{"formula": "barium vanadium arsenide (BaV2As2)", "sg": "I4/mmm, no. 139", "xc": "DFT (r2SCAN)", "nearest neighbours (V–As) [Å]": 2.52, "nearest neighbours (Ba–As) [Å]": 3.43}
{"formula": "Ba2SrReO6", "sg": "R-3", "xc": "r2SCAN shifted to the HSE06 gap", "onset of direct absorption at 10 per μm [eV]": 1.41, "efficiency of an ideal solar cell 0.5 μm thick by direct absorption [%]": 19.1}
{"formula": "NaMg2GaS4", "sg": "I-42m", "xc": "DFT (r2SCAN)", "energy above hull [meV/atom]": 32, "cohesive energy [eV/atom]": 3.77, "density [g/cm³]": 2.45}
{"formula": "CaV2(PO4)3", "sg": "C2, no. 5", "xc": "r2SCAN+U", "field gradient Vzz (Ca) [×10²¹ V/m²]": -5.28, "field gradient's asymmetry (Ca)": 0.08, "quadrupole coupling size (Ca) [MHz]": 5.21, "highest NQR line (Ca) [MHz]": 1.11}
{"formula": "strontium scandium iridium oxide (Sr2ScIrO6)", "sg": "C2/m, no. 12", "xc": "DFT (r2SCAN)", "density [g/cm³]": 6.64}
{"formula": "intermetallic TbCoGa", "sg": "Pnma, no. 62", "xc": "DFT (r2SCAN)", "bulk modulus [GPa]": 82}
{"formula": "HfNi4Ga3", "sg": "P4/mmm", "xc": "DFT (r2SCAN)", "plasma frequency [eV]": 5.01, "rms Fermi velocity [×10⁵ m/s]": 5.15, "resistivity times mean free path [×10⁻¹⁶ Ω m²]": 10.4, "lowest plasma frequency [eV]": 4.92, "highest plasma frequency [eV]": 5.18, "resistivity times mean free path along best axis [×10⁻¹⁶ Ω m²]": 9.76}
{"formula": "intermetallic Li3Mg13", "sg": "Amm2, no. 38", "xc": "DFT (r2SCAN)", "mean Bader charge (Li) [e]": 0.84}
{"formula": "barium ditelluride (BaTe2)", "sg": "C2/c, no. 15", "xc": "r2SCAN+rVV10", "elastic constant (C11) [GPa]": 70.1, "elastic constant (C12) [GPa]": 19.4, "elastic constant (C13) [GPa]": 16.0, "elastic constant (C22) [GPa]": 34.9, "elastic constant (C23) [GPa]": 24.0, "elastic constant (C33) [GPa]": 38.8}
{"formula": "RuIr2Zn", "sg": "P4/mmm", "xc": "DFT (r2SCAN)", "nearest neighbours (Ru–Ir) [Å]": 2.66, "nearest neighbours (Ir–Zn) [Å]": 2.69}
{"formula": "calcium nickel copper arsenide (CaNiCuAs2)", "sg": "I-4m2, no. 119", "xc": "DFT (r2SCAN)", "permittivity at 633 nm (ε1)": -2.1, "permittivity at 633 nm (ε2)": 13}
{"formula": "La2MnCuAs2O2", "sg": "P-4m2, no. 115", "xc": "DFT (r2SCAN)", "states at the Fermi level per eV per atom of its element (La 5d)": 0.072, "states at the Fermi level per eV per atom of its element (La 4f)": 0.030, "states at the Fermi level per eV per atom of its element (Mn 3d)": 0.25, "states at the Fermi level per eV per atom of its element (Cu 3d)": 0.19, "states at the Fermi level per eV per atom of its element (As 4s)": 0.011, "states at the Fermi level per eV per atom of its element (As 4p)": 0.52}
{"formula": "Ba2ScWO6", "sg": "C2/m", "xc": "r2SCAN+U", "energy above hull [meV/atom]": 83, "density [g/cm³]": 6.86}
{"formula": "intermetallic W3Ru3Pt2", "sg": "Pmmm, no. 47", "xc": "DFT (r2SCAN)", "electrons per atom (filled shells, W 5d)": 4.8, "band centre from the Fermi level (filled shells, W 5d) [eV]": -3.30, "electrons per atom (filled shells, Ru 4d)": 7.3, "band centre from the Fermi level (filled shells, Ru 4d) [eV]": -3.03, "electrons per atom (filled shells, Pt 5d)": 8.7, "band centre from the Fermi level (filled shells, Pt 5d) [eV]": -4.67}
{"formula": "Tl2ZrBr5F", "sg": "I4mm, no. 107", "xc": "r2SCAN+rVV10", "electron mass (in the ab plane) [m_e]": 1.1, "electron mass (along c) [m_e]": 5.5}
{"formula": "barium lanthanum indium selenide (Ba2LaInSe4)", "sg": "P2/m, no. 10", "xc": "r2SCAN+SOC", "valence spin splitting [meV]": 0.00, "valence spin splitting coefficient α [eV Å]": 0.00, "conduction spin splitting [meV]": 0.00, "conduction spin splitting coefficient α [eV Å]": 0.00}